r2SCAN+U predicts that AgMnO3 (P-1) has a K/G of 2.74, a longitudinal sound velocity v_L of 5.92 km s⁻¹, a transverse sound velocity of 2.93 km s⁻¹, an average sound speed v_avg of 3.29 km s⁻¹, a Debye temperature T_D of 438 K and a theoretical minimum κ_L of 1.3 W/m·K.

r2SCAN gives Sr2Cu5Ge3 (Ibam) a Cu 3d orbital occupancy per atom of 9.8, an occupied Cu 3d band center relative to the Fermi level of -3.10 eV, a Ge 4s orbital occupancy per atom of 1.6, an occupied Ge 4s band center relative to the Fermi level of -8.52 eV, a Ge 4p orbital occupancy per atom of 3.6 and an occupied Ge 4p band center relative to the Fermi level of -2.70 eV.

r2SCAN gives Ga2CoLa6 (P-62m) a L* value of 84, a CIELAB red-green coordinate a* of -1, a CIE b* of 2 and a chroma (C*_ab) of 2.

r2SCAN+rVV10 shifted to the HSE06 gap gives BeZnTe2 (R3m) a long-wavelength refractive index of 2.66, an ε_inf of 7.09, an index of refraction n for 589 nm light of 2.85, an optical anisotropy Δn in the long-wavelength limit of 0.029, a birefringence (λ = 589 nm) of 0.036 and a constringence of 12.

r2SCAN gives TaRu2Ge (I4/mmm) a density of electronic states at ε_F of 0.34 per eV per atom.

r2SCAN+rVV10 gives Pa3K5Te8 (R-3m) an average atomic basin volume of potassium from Bader analysis of 22.1 Å3, an average atomic basin volume of protactinium from Bader analysis of 24.5 Å3 and an average atomic basin volume of tellurium from Bader analysis of 51.6 Å3.

r2SCAN predicts that Ni9TiHf2 (P4/mmm) has an intensity reflection coefficient at 450 nm of 62 %, an intensity reflection coefficient at 550 nm of 64 %, an intensity reflection coefficient at 633 nm of 65 % and an intensity reflection coefficient at 650 nm of 64 %.

r2SCAN predicts that Ga3AuSr4 (Pmm2) has a L* value of 72, a CIELAB red-green coordinate a* of 5, a CIE b* of 0.00 and a chroma (C*_ab) of 5.

r2SCAN predicts that Sc4SiTe3 (I4/mmm) has an intensity reflection coefficient at 450 nm of 37 %, an intensity reflection coefficient at 550 nm of 35 %, an intensity reflection coefficient at 633 nm of 36 % and an intensity reflection coefficient at 650 nm of 36 %.

r2SCAN predicts that MgSc2 (Cmcm) has an average Sc Bader charge of 0.34 e and an average Mg Bader charge of -0.67 e.

r2SCAN+rVV10 gives C14H12N2O2 (Pc) a bulk modulus B_0 of 12 GPa.

r2SCAN predicts that SnZn2Rh4Co (P4/mmm) has a density of states at the Fermi energy including spin-orbit interaction of 0.29 per eV per atom.